Calculated properties

formula, symmetry, system, method, density of states within about 0.2 eV of the Fermi level [states/eV per atom]
NiAs-type IrSn, "P6_3/mmc, no. 194", "(010) face, d_slab = 10.3 Å", DFT-HSE06, 0.259